Simulation summary

* PdNiSn$_2$ (space group Pmc2$_1$), +3% uniaxial strain along [010], other dimensions held: PBEsol (remark: doubtful) energy relative to the unstrained structure 5.500 meV/atom
* CuAgCr2Ti2S8 (space group Imm2), +3% uniaxial strain along [100], other dimensions held: CHGNet 0.3.0 (machine-learned potential) energy relative to the unstrained structure 5.381 meV/atom, applied uniaxial stress (σ > 0 for tension) 2.920 GPa
* Pb$_3$Zn$_2$SeTe$_4$ (space group C2/m), +0.8% uniaxial strain along [100]: r²SCAN energy relative to the unstrained structure 0.072 meV/atom, applied uniaxial stress (σ > 0 for tension) 0.090 GPa
* Ti$_4$S$_4$Te$_3$Se, sheet, +1.2% biaxial strain in its plane: LDA energy relative to the unstrained structure 2.387 meV/atom, avg. in-plane σ$_{2D}$ (tension > 0) 0.718 N/m
* zinc-blende AlP (space group F-43m), +3.38% shear strain between [110] and [001]: PBE energy relative to the unstrained structure 4.524 meV/atom, shear stress component 2.028 GPa
* gamma-TeO$_2$ (space group P2$_1$2$_1$2$_1$), -1% biaxial strain in the (100) plane: SevenNet-l3i5 (machine-learned potential) energy relative to the unstrained structure 0.539 meV/atom, half-trace of the in-plane stress tensor (compression negative) -0.538 GPa
* Mg$_2$Pt$_3$O$_8$ (space group R$\bar{3}$m), +3% biaxial strain in the (10-10) plane, other dimensions held: PBEsol energy relative to the unstrained structure 18.64 meV/atom, half-trace of the in-plane stress tensor (compression negative) 8.393 GPa
* W$_3$GeSi$_5$ (space group Fmm2), -3% uniaxial strain along [001], other dimensions held: WC energy relative to the unstrained structure 21.27 meV/atom, applied uniaxial stress (σ > 0 for tension) -17.63 GPa
* SiCO4 (space group P21), +2.4% biaxial strain in the (001) plane, other dimensions held: PBEsol energy relative to the unstrained structure 4.410 meV/atom, half-trace of the in-plane stress tensor (compression negative) 3.412 GPa
* Cd$_2$HgS$_3$ (space group P3m1), +1% biaxial strain in the (0001) plane: PET-OMAD-S (machine-learned potential) energy relative to the unstrained structure 1.427 meV/atom, half-trace of the in-plane stress tensor (compression negative) 0.931 GPa
* BiSbTe3 (space group R3m), +1.5% uniaxial strain along [1-100]: PET-OMat-S+D3(BJ) (machine-learned potential) energy relative to the unstrained structure 0.859 meV/atom, applied uniaxial stress (σ > 0 for tension) 0.556 GPa
* W3Mo4 (space group R3m), +0.75% uniaxial strain along [0001]: EAM (force field) energy relative to the unstrained structure 0.925 meV/atom, applied uniaxial stress (σ > 0 for tension) 2.476 GPa
* Sr$_2$RuNbO$_6$ (space group P4/mmm), -4.5% biaxial strain in the (001) plane: PBE energy relative to the unstrained structure 75.39 meV/atom, half-trace of the in-plane stress tensor (compression negative) -22.65 GPa
* HfZrO$_4$ (space group I4$_1$/a), +1% uniaxial strain along [001]: PBE energy relative to the unstrained structure 0.770 meV/atom, applied uniaxial stress (σ > 0 for tension) 2.398 GPa
* CdZn3Se3Te (space group Cm), -3.6% uniaxial strain along [010], other dimensions held: MACE-MPA-0 (machine-learned potential) energy relative to the unstrained structure 7.960 meV/atom, applied uniaxial stress (σ > 0 for tension) -2.711 GPa
* high-temperature clinoenstatite (MgSiO3) (space group C2/c), +1% biaxial strain in the (010) plane: rigid-ion Morse (force field) energy relative to the unstrained structure 1.410 meV/atom, half-trace of the in-plane stress tensor (compression negative) 2.052 GPa